Computed values

Ag2NiMg6 in #189 by DFT (r2SCAN) => states at the Fermi level 0.39 per eV per atom
AlGa4Zn2 in #166 by DFT (r2SCAN) => states at the Fermi level 0.37 per eV per atom